HSE06 run on interstitial H near the interface of amorphous ZrO2 on amorphous Al2O3, 1.6 Å into the amorphous ZrO2 from interface 2, bonded to 1 O at charge +1, bonded to 2 Zr at charge -1 (remark: one site in one model; the H stays a proton, with its electrons on the stack's own atoms; this method missed its lab check) finished: one third of the trace of the 91Zr hyperfine tensor A, atom with the most spin, charge state 0 = 36.0 MHz
HSE06 run on interstitial H near the interfaces of the Si(001)/SiO₂/Hf₀.₅Zr₀.₅O₂ stack, 2.3 Å into amorphous Hf₀.₅Zr₀.₅O₂ from interface 2, the first SiO₂/Hf₀.₅Zr₀.₅O₂ interface, bonded to 1 O at charge +1 and to 2 Hf at charge -1 (remark: one site in one model; the H stays a proton, with its electrons on the stack's own atoms; this method missed its lab check) finished: one third of the trace of the 91Zr hyperfine tensor A, atom with the most spin, charge state 0 = -97.5 MHz
HSE06 run on interstitial H near the interface of ZrO2/SiO2 on Si(001), 0.7 Å into the amorphous SiO2 from interface 2, the first interface of SiO2 with ZrO2, bonded to 1 O at charge +1, bonded to 2 Zr at charge -1 (remark: one site in one model; the H stays a proton, with its electrons on the stack's own atoms; this method missed its lab check) finished: one third of the trace of the 91Zr hyperfine tensor A, atom with the most spin, charge state 0 = -142.8 MHz
HSE06 run on O vacancy decorated with 2 H atoms in the interfacial region of orthorhombic Hf₀.₅Zr₀.₅O₂(100) on amorphous SiO₂, d = 1.8 Å from interface 1, in the o-Hf₀.₅Zr₀.₅O₂ region (remark: one site in one model; this method missed its lab check) finished: one third of the trace of the 91Zr hyperfine tensor A, atom with the most spin, charge state -1 = 52.1 MHz